Compound	Symmetry	Method	Volume [Å³ per atom]
orthorhombic Mo3VS2Te6	Pmm2	DFT (LDA)	22.8